{"formula": "YScPt2", "sg": "P2_1/m, #11", "xc": "DFT-r2SCAN", "field gradient Vzz (Y) [×10²¹ V/m²]": -1.38, "field gradient's asymmetry (Y)": 0.75, "field gradient Vzz (Sc) [×10²¹ V/m²]": 2.40, "field gradient's asymmetry (Sc)": 0.00, "quadrupole coupling size (Sc) [MHz]": 12.8, "highest NQR line (Sc) [MHz]": 2.74}
{"formula": "LiHAt", "sg": "C2/m, #12", "xc": "r²SCAN+rVV10", "electron mass (along b) [m_e]": 0.37, "electron mass (at 15° from the normal to the bc plane) [m_e]": 0.38, "electron mass (at 15° from c) [m_e]": 1.3}
{"formula": "Sr3Rh4Sn4", "sg": "I-43m, #217", "xc": "DFT-r2SCAN", "energy of formation [eV/atom]": -0.70}
{"formula": "Cu2MgSiTe4", "sg": "I-42m, #121", "xc": "r²SCAN+rVV10", "elastic constant (C11) [GPa]": 75.0, "elastic constant (C12) [GPa]": 46.9, "elastic constant (C13) [GPa]": 45.0, "elastic constant (C33) [GPa]": 71.1, "elastic constant (C44) [GPa]": 30.5, "elastic constant (C66) [GPa]": 31.4}
{"formula": "Pt3Se4", "sg": "R-3m", "xc": "DFT-HSE06", "computed band gap with spin-orbit coupling [eV]": 0.00}
{"formula": "ScTi4Rh5", "sg": "P4/mmm, #123", "xc": "DFT-r2SCAN", "nearest neighbours (Ti–Rh) [Å]": 2.62, "nearest neighbours (Sc–Rh) [Å]": 2.86}
{"formula": "Na3Al(BO3)2", "sg": "P-3m1, #164", "xc": "DFT-r2SCAN", "distance to the next valence band [eV]": 0.37}
{"formula": "Nb2Cr", "sg": "I4/mmm, #139", "xc": "DFT-r2SCAN", "plasma frequency [eV]": 6.40, "rms Fermi velocity [×10⁵ m/s]": 5.16, "resistivity times mean free path [×10⁻¹⁶ Ω m²]": 6.70, "lowest plasma frequency [eV]": 5.14, "highest plasma frequency [eV]": 6.94, "resistivity times mean free path along best axis [×10⁻¹⁶ Ω m²]": 5.65}